{"formula": "Ba3ZnON2", "sg": "P4/mmm", "case": "N vacancy, in the growth that favours it most", "xc": "r2SCAN with HSE06 band edges", "remark": "further charges may be stable", "defect formation energy at the valence band maximum (q = +2) [eV]": -0.73, "defect formation energy at the valence band maximum (q = +1) [eV]": -1.02, "defect formation energy at the valence band maximum (q = 0) [eV]": 0.27}
{"formula": "kieserite (MgSO4·H2O)", "case": "H vacancy, optimal growth conditions for forming the defect", "xc": "r2SCAN with HSE06 band edges", "defect formation energy at the valence band maximum (q = +2) [eV]": 2.16, "defect formation energy at the valence band maximum (q = +1) [eV]": 1.46}
{"formula": "lithium oxide (Li2O)", "sg": "Fm-3m", "case": "substitutional S impurity at the O site, optimal growth conditions for forming the defect", "xc": "r2SCAN with HSE06 band edges", "defect formation energy at the valence band maximum (q = +2) [eV]": 1.39}
{"formula": "lithium hexachloroniobate (LiNbCl6)", "sg": "R-3", "case": "substitutional Mo impurity at the Nb site, optimal growth conditions for forming the defect", "xc": "r2SCAN+rVV10 with HSE06 band edges", "remark": "The perfect crystal gains by a distortion that a defect or a carrier set off in another calculation, so it is probably unstable at 0 K, and these numbers are for the undistorted form", "defect formation energy at the valence band maximum (q = +1) [eV]": -0.61, "defect formation energy at the valence band maximum (q = 0) [eV]": 0.99, "defect formation energy at the valence band maximum (q = -1) [eV]": 3.28, "defect formation energy at the valence band maximum (q = -2) [eV]": 6.41}
{"formula": "V2Te2O9", "sg": "P21/c", "case": "substitutional Mo impurity at the vanadium site, 4e position (-0.0, 0.25, 0.04), grown under conditions most conducive to this defect", "xc": "r2SCAN with HSE06 band edges", "remark": "further charges may be stable", "defect formation energy at the valence band maximum (q = +1) [eV]": -2.21, "defect formation energy at the valence band maximum (q = 0) [eV]": 0.20}
{"formula": "Cd2ZnO3 (cadmium zinc oxide)", "sg": "Imm2", "case": "substitutional Al impurity at the Zn site, optimal growth conditions for forming the defect", "xc": "r2SCAN with HSE06 band edges", "remark": "further charges may be stable; Its formation energy is below zero at every Fermi level, so either the crystal takes up this defect in bulk, or a competing phase that would limit it isn't listed", "defect formation energy at the valence band maximum (q = 0) [eV]": -0.74}
{"formula": "Zr3O3N2", "sg": "Cmcm", "case": "O vacancy, Wyckoff site 8f, x = 0, y = 0.04, z = 0.12, optimal growth conditions for forming this defect", "xc": "r2SCAN with HSE06 band edges", "remark": "further charges may be stable", "defect formation energy at the valence band maximum (q = +1) [eV]": -0.49}
{"formula": "Sn5(BF4)F9", "sg": "P21/c", "case": "Be on B's site, in the growth that favours it most", "xc": "r2SCAN+rVV10 with HSE06 band edges", "defect formation energy at the valence band maximum (q = 0) [eV]": 0.98}
{"formula": "barium orthotitanate (Ba2TiO4)", "sg": "P21/c", "case": "Ba interstitial, optimal growth conditions for forming the defect", "xc": "r2SCAN with HSE06 band edges", "remark": "further charges may be stable", "defect formation energy at the valence band maximum (q = +2) [eV]": -5.19, "defect formation energy at the valence band maximum (q = +1) [eV]": -0.96, "defect formation energy at the valence band maximum (q = 0) [eV]": 4.43}
{"formula": "Sm2O2(CN2)", "sg": "P-3m1", "case": "Hf on Sm's site, in the growth that favours it most", "xc": "r2SCAN with HSE06 band edges", "defect formation energy at the valence band maximum (q = +1) [eV]": -1.87}
{"formula": "SrTiO3", "sg": "P4mm", "case": "Nb on Ti's site, in the growth that favours it most", "xc": "r2SCAN with HSE06 band edges", "remark": "further charges may be stable; By its imaginary polar vibration the perfect crystal would distort at 0 K, and these numbers are for the undistorted form", "defect formation energy at the valence band maximum (q = +1) [eV]": -3.17, "defect formation energy at the valence band maximum (q = 0) [eV]": 0.18}
{"formula": "Te", "sg": "R-3", "case": "As on Te's site, in the growth that favours it most", "xc": "r2SCAN+rVV10 with HSE06 band edges", "remark": "further charges may be stable", "defect formation energy at the valence band maximum (q = -1) [eV]": 0.74}